Calculated properties

- Sr₃Zn₂Bi₄ in C2/m, no. 12: r2SCAN+rVV10 ε′(633 nm) 8.3, imaginary part of the dielectric function at 633 nm 13
- Ag₄Zn₂Ga in Cmmm, no. 65: r2SCAN first-neighbor distance r(Ag–Zn) 2.68 angstrom, first-neighbor distance r(Ag–Ga) 2.69 angstrom
- CdSiN₂ in I4̄2d, no. 122: r2SCAN shifted to the HSE06 gap n∞ 2.22, high-frequency dielectric constant ε∞ 4.95, index of refraction n for 589 nm light 2.29, birefringence in the long-wavelength limit 0.051, Δn at 589 nm 0.055, constringence 26
- Sc₂InSn in P4/mmm, no. 123: r2SCAN unsigned on-site spin magnetic moment (Sc, w/ SOC) 0.50 μB